DFT results

Task: estimate the r2SCAN+rVV10 result for Rb₃AgAu₃ (Imm2, orthorhombic).
Answer: E_f -0.2 eV per atom

Q: What does r2SCAN+rVV10 give for Mo₄S₇ (Pm, monoclinic)?
A: The E_f is -0.9 eV per atom.

Task: estimate the r2SCAN meta-GGA result for MgHfAlB₆ (P6mm, hexagonal).
Answer: E_f -0.4 eV per atom

Q: What does r2SCAN meta-GGA give for Na2BaO (I4/mmm)?
A: The E_f is -1.4 eV per atom.

Task: estimate the r2SCAN meta-GGA result for V₅P₉ (Cm, monoclinic).
Answer: E_f -0.7 eV per atom

Task: estimate the PBE0 result for SrHfO3 (P4mm).
Answer: E_f -3.4 eV per atom
In experiments on SrHfO3 (monoclinic), the formation enthalpy is -1827 kJ/mol, or -3.787 eV/atom.

Q: What does r2SCAN meta-GGA give for rutile germanium dioxide (P4₂/mnm, tetragonal)?
A: The E_f is -1.8 eV per atom.
Experiment gives it a formation enthalpy of -580 kJ/mol, or -2 eV/atom (α, tetragonal).

Q: What does r2SCAN meta-GGA give for YTiN2 (R-3m)?
A: The E_f is -1.8 eV per atom.

Q: What does r2SCAN meta-GGA give for LiScIrP (F4̄3m, cubic)?
A: The E_f is -0.8 eV per atom.

Q: What does r2SCAN meta-GGA give for Li₁₂Ca₂La₂Te₃ (R3̄m, rhombohedral)?
A: The E_f is -0.5 eV per atom.

Task: estimate the r2SCAN+rVV10 result for KLaCd₂Te₂S₂ (P3̄m1, trigonal).
Answer: E_f -1.3 eV per atom

Q: What does r2SCAN+U give for Ni₂(PO₄)F (P2₁/c, monoclinic)?
A: The E_f is -2.1 eV per atom.

Task: estimate the HSE06 hybrid DFT result for α-Zr₂N₂S.
Answer: E_f -1.9 eV per atom

Task: estimate the r2SCAN meta-GGA result for TiW3P4 (P-6m2).
Answer: E_f 0.4 eV per atom

Task: estimate the r2SCAN meta-GGA result for SrYZr2N4 (R-3m).
Answer: E_f -1.8 eV per atom

Task: estimate the r2SCAN+rVV10 result for NaMo₂N₃ (P6₃/mmc, hexagonal).
Answer: E_f -0.7 eV per atom

Task: estimate the DFT (PBEsol) result for SrScSi (P4/nmm, tetragonal).
Answer: E_f -0.5 eV per atom

Task: estimate the r2SCAN meta-GGA result for Si₁₅As₁₁ (P2/m, monoclinic).
Answer: E_f -0.1 eV per atom

Task: estimate the r2SCANh result for CdTiO₃ (cadmium titanate) (Pna2₁, orthorhombic).
Answer: E_f -2.5 eV per atom
Measurements on CdTiO3 (hexagonal, R-3) find a formation enthalpy of -1186.6 kJ/mol (298 K).

Task: estimate the r2SCAN meta-GGA result for Sr₃La₂Bi₂Sc₂O₇ (I4/mmm, tetragonal).
Answer: E_f -3.0 eV per atom

Q: What does r2SCAN meta-GGA give for WSb₂O₆ (Cmce, orthorhombic) (nonmagnetic calculation)?
A: The E_f is -1.8 eV per atom.

Q: What does r2SCAN meta-GGA give for Pd₃Zn₄ (Immm, orthorhombic)?
A: The E_f is -0.5 eV per atom.

Q: What does rev-vdW-DF2 give for AlSb(BO3)2 (R-3)?
A: The E_f is -2.4 eV per atom.

Q: What does r2SCAN+rVV10 give for Pb₂TeSe (I4₁/amd, tetragonal)?
A: The E_f is -0.6 eV per atom.

Q: What does r2SCAN meta-GGA give for SrCa2 (Immm)?
A: The E_f is 0.0 eV per atom.

Task: estimate the DFT (PBEsol) result for BeAlSiO₃N (P2₁/m, monoclinic).
Answer: E_f -2.5 eV per atom

Q: What does r2SCAN meta-GGA give for Nb₂Mo₂SiC₃ (P6₃/mmc, hexagonal)?
A: The E_f is -0.4 eV per atom.

Q: What does r2SCAN+rVV10 give for CdZnSb4 (P21/c)?
A: The E_f is 0.0 eV per atom.

Task: estimate the r2SCANh result for Sn₄GeSbI (Fdd2, orthorhombic).
Answer: E_f 0.0 eV per atom

Q: What does r2SCAN meta-GGA give for Mg₃InB₂ (P3m1, trigonal)?
A: The E_f is -0.1 eV per atom.

Task: estimate the r2SCAN+rVV10 result for Sc3ZrRh4SbTe3 (P-42m).
Answer: E_f -1.2 eV per atom

Task: estimate the r2SCAN+rVV10 result for GaAs₅ (Pbam, orthorhombic).
Answer: E_f -0.1 eV per atom